| crystal | system | functional | remark | ⁶⁷Zn quadrupolar coupling constant C_Q [MHz] | η_Q |
|---|---|---|---|---|---|
| glassy InGaZnO4 | Zn atom (neighbours O at 2.00, 2.01, 2.03, 2.03 and 2.17 Å; nearest metal In at 3.04 Å; 2.41 Å from the defect) at interstitial H (charge +1; as a hydroxyl; nearest metals Zn at 2.3 Å, Zn at 2.4 Å, Zn at 2.5 Å, In at 2.5 Å and In at 2.7 Å) | r2SCAN meta-GGA | such values missed their lab check; a learned potential made the glass | 11.0 | 0.86 |